PBEsol predicts that a bismuth dopant on a selenium site (Bi_Se) (site 2 of 3) in SrPSe₃ in P2₁/c, #14 (1 in 24) has a substitution energy of 2.1 eV.
N12 predicts that Pb substituting for Mn in B2 MnPd in Pm-3m (1 in 16) (remark: doubtful: it includes the strain energy of another functional's geometry) has a substitution energy of 0.0 eV.
PET-OMat-S (machine-learned potential) gives a palladium dopant on a rhodium site (Pd_Rh) (site 1 of 2) in CoRh₅La₈ in I-4, #82 (1 in 10) a substitution energy of -0.1 eV.
MACE-MPA-0 (machine-learned potential) gives a cobalt dopant on a manganese site (Co_Mn) (site 1 of 2) in CrMn₄Se₈ in R-3m, #166 (1 in 8) a substitution energy of 1.1 eV.
MACE-MPA-0+D3(BJ) (machine-learned potential) predicts that a bismuth dopant on a tellurium site (Bi_Te) (next to 2 Hf and 1 Zr) in ZrHf₃S₅Te₃ in Pm, #6 (1 in 6) has a substitution energy of 1.2 eV.
HSE06 predicts that a cadmium dopant on a gallium site (Cd_Ga) in Ga₆Ta₁₀N in P-31m, #162 (1 in 12) has a substitution energy of 2.5 eV.
PET-OMat-S (machine-learned potential) predicts that a nitrogen dopant on a sulfur site (N_S) (site 2 of 3) in Pb₂SSe in Pm, #6 (1 in 6) has a substitution energy of 3.2 eV.
PBEsol predicts that Sn substituting for Mg (site 3 of 3) in Mg3NbIr4 in P4/mmm (1 in 12) has a substitution energy of -0.1 eV.
PET-OMAD-S (machine-learned potential) gives Se substituting for Te (site 2 of 2) in La6GeTe3S2 in C2/m (1 in 9) a substitution energy of -0.8 eV.
MACE-MPA-0 (machine-learned potential) predicts that a lead dopant on a silver site (Pb_Ag) (site 6 of 7) in Sn₃Ag₇Pd₅Sb in Pm, #6 (1 in 14) has a substitution energy of 0.6 eV.
MACE-MPA-0 (machine-learned potential) gives an iron dopant on a titanium site (Fe_Ti) in B11 AuTi (1 in 16) a substitution energy of 1.4 eV.
r2SCAN predicts that Ba substituting for Rb in Cs3RbBr4 in I4/mmm (1 in 5) (remark: doubtful) has a substitution energy of 0.8 eV.
r2SCAN+rVV10 gives O substituting for Cl in cubic perovskite TlMnCl3 in Pm-3m (1 in 18) (remark: doubtful: it includes the strain energy of another functional's geometry) a substitution energy of 0.8 eV.
HSE06 gives a cadmium dopant on a manganese site (Cd_Mn) in Mn₂CrSi in Fm-3m, #225 (1 in 16) a substitution energy of 2.9 eV.
PET-OMat-S (machine-learned potential) predicts that As substituting for Sc (site 1 of 2) in Y3ScO6 in R-3 (1 in 4) has a substitution energy of 6.9 eV.
r2SCAN+rVV10 gives an indium dopant on a tin site (In_Sn) in SnMn₂CaO₆ in R3, #146 (1 in 4) a substitution energy of 0.2 eV.
BEEF-vdW predicts that Sb substituting for V in Cs2VF6 in Fm-3m (1 in 4) (remark: doubtful: it includes the strain energy of another functional's geometry) has a substitution energy of 3.3 eV.
PET-OMAD-S (machine-learned potential) predicts that a niobium dopant on a tellurium site (Nb_Te) (site 2 of 2) in weberite-type Ag₂Te₂O₇ (1 in 8) has a substitution energy of -6.8 eV.
MACE-MPA-0 (machine-learned potential) gives a manganese dopant on an iridium site (Mn_Ir) in IrMgGe in P4/nmm, #129 (1 in 8) a substitution energy of 0.8 eV.
PET-OMAD-S (machine-learned potential) predicts that a bismuth dopant on a germanium site (Bi_Ge) in Ti₅Ge₃ in P-31m, #162 (1 in 18) has a substitution energy of 1.8 eV.
PBEsol predicts that a silicon dopant on an arsenic site (Si_As) in PtNaRbAs₂ in Cmcm, #63 (1 in 16) has a substitution energy of 0.4 eV.
r2SCAN gives a manganese dopant on a magnesium site (Mn_Mg) in Zr₂ScMgC in P4/mmm, #123 (1 in 8) a substitution energy of 0.3 eV.
PBEsol predicts that a magnesium dopant on a zinc site (Mg_Zn) (site 2 of 3) in Zn₃Ca₅ in Fmmm, #69 (1 in 12) has a substitution energy of 0.6 eV.
PBEsol predicts that a bismuth dopant on an antimony site (Bi_Sb) in HgSbAs in P3m1, #156 (1 in 9) has a substitution energy of 0.0 eV.
PBEsol predicts that a gallium dopant on a silicon site (Ga_Si) (site 2 of 2) in Ti₁₀Ge₃Si₃ in Amm2, #38 (1 in 6) has a substitution energy of 0.9 eV.
PET-MAD-S 1.6 (machine-learned potential) predicts that an arsenic dopant on a selenium site (As_Se) (site 1 of 5) in TaHf₄Se₁₀ in P-3m1, #164 (1 in 40) (remark: doubtful: it includes the strain energy of another functional's geometry) has a substitution energy of 2.1 eV.
N12 gives Pb substituting for Ga (site 2 of 3) in Mg2NiGa8 in Cmmm (1 in 24) (remark: doubtful: it includes the strain energy of another functional's geometry) a substitution energy of 1.0 eV.
r2SCAN predicts that a selenium dopant on a sulfur site (Se_S) (2-fold site) in CuPS₃ in P4₂/mnm, #136 (1 in 24) has a substitution energy of 0.3 eV.
HSE06 predicts that a strontium dopant on a barium site (Sr_Ba) (site 2 of 2) in MnBa₂O₃ in C2/c, #15 (1 in 8) (remark: not the ground state) has a substitution energy of 0.0 eV.
r2SCAN+rVV10 gives Mn substituting for Si in 1T-SiTe2 in P-3m1 (1 in 9) a substitution energy of -1.4 eV.
SevenNet-0 (machine-learned potential) predicts that Sc substituting for Ir in IrGe4 in P3121 (1 in 6) has a substitution energy of 0.1 eV.
HSE06 gives a zinc dopant on a gold site (Zn_Au) (next to 1 Au, 4 Bi, 4 Cu and 1 Sn) in BiSnCu₂Au₂ in I4mm, #107 (1 in 10) a substitution energy of 0.2 eV.